PBEsol predicts that trigonal TlPbSnTe<sub>3</sub> (P3m1, No. 156) has an ω<sub>log</sub> of 6.3 meV, a clean-limit London penetration depth of 74 nm, a coherence length ξ of the defect-free superconductor of 91 nm, a relative spread of the superconducting gap Δ<sub>k</sub> across the Fermi surface of 36 % and a product λ⟨ω²⟩ of EPC constant and mean square phonon frequency of 62 meV².
r2SCAN predicts that HfZnAl2 (P3121) has a r2SCAN resistivity of a square wire of width 8 nm at 300 K of 24.1 μΩ-cm.
a learned potential, quasi-harmonic to first order, on a structure that the potential relaxed and DFT didn't predicts that filled skutterudite LaOs4P12 (Im-3) has a MLIP-predicted CLTE at T = 300 K, averaged over the three axes of 5.6 ppm/°C, a mean linear thermal expansion coefficient from 300 to 1000 K predicted by a machine-learning potential of 6.4 ppm/°C, a Grüneisen γ (300 K, ML potential) of 1.41, an α<sub>V</sub> K<sub>T</sub> (300 K, ML potential) of 3.17 MPa/K, a lattice thermal expansion coefficient (1/a)(da/dT) at 300 K with an ML potential of 5.6 ppm/°C and an α<sub>b</sub> (300 K, MLIP) of 5.6 ppm/°C.
r2SCAN with independent particles and optB86b-vdW's gap, where absorption reaches 1 per μm gives rhombohedral Sb<sub>2</sub>TeSe<sub>2</sub> (R3m, No. 160) an absorption onset (α = 1 μm⁻¹) of 0.36 eV.